Simulation summary

Calculations on triclinic V2O5·3H2O(001) (space group P1) with HSE06, with the vacuum from r2SCAN+rVV10 yield an electron affinity χ of the lowest-energy surface calculated with HSE06 of 6.69 eV.
Calculations on the (11-20) surface of KOsF6 (space group R-3) with HSE06, with the vacuum from r2SCAN+rVV10 yield an electron affinity χ of the lowest-energy surface calculated with HSE06 of 5.37 eV.
Calculations on monoclinic KVO2(SO4)·3H2O(001) (space group P21) with HSE06, with the vacuum from r2SCAN+rVV10 yield an electron affinity χ of the lowest-energy surface calculated with HSE06 of 3.83 eV.
With HSE06, with the vacuum from r2SCAN+rVV10, we obtain for monoclinic CuAlF6(110) (space group C2/m) an electron affinity χ of the lowest-energy surface calculated with HSE06 of 8.69 eV.